First-principles data

Ca2Cu2NAs (#187) | r2SCAN+D3(BJ) | near-Fermi-level density of states (DOS, window half-width ≈ 0.2 eV) 0.080 states/eV per atom
CdIn2SeTe3 (#1) | PET-OMat-S+D3(BJ) (machine-learned potential) | formation enthalpy -0.4 eV/atom
YNi3Au2 intermetallic (#191) | HISS | near-Fermi-level density of states (DOS, window half-width ≈ 0.2 eV) 0.363 states/eV per atom
ordered Ga0.5Al0.5N (#31), -1.5% biaxial strain in the (001) plane | DFT-PBEsol | volume 11 Å^3/atom
ordered Sr0.5Ca0.5SO4 (#164) | MACE-MPA-0 (machine-learned potential) | formation enthalpy -2.4 eV/atom
NbRhIr2 intermetallic (#123) | DFT-HSE06 | bulk modulus B 334 GPa
CuScAl4O8 (R3m) | AM05 | volume 10 Å^3/atom
sodium aluminate (#194) | DFT (LDA) | volume 11 Å^3/atom
tetragonal rutile tin dioxide, +1.6% uniaxial strain along [110], other dimensions held | DFT-PBEsol | strain-induced change in total energy 3.600 meV per atom | longitudinal stress in uniaxial tension (+) or compression (−) 5.788 GPa
Y2PtNi intermetallic (#123) | HSE12 (remark: without LO-TO splitting) | maximum zone-center phonon frequency (no LO-TO splitting) 200 cm^-1
ordered LiTaSe0.5S1.5 (#156), +1.5% uniaxial strain along [1-100] | DFT-r2SCAN (remark: without LO-TO splitting) | maximum zone-center phonon frequency (no LO-TO splitting) 449 cm^-1
MgZn5S3Se3 (#156) | OFR2 | volume 21 Å^3/atom